## ZnSnGe2O6 [C2/c]
DFT-r2SCAN results
hole mass (at 21° from c): 2.0 m_e
hole mass (along b): 2.6 m_e
hole mass (at 11° from [101]): 9.4 m_e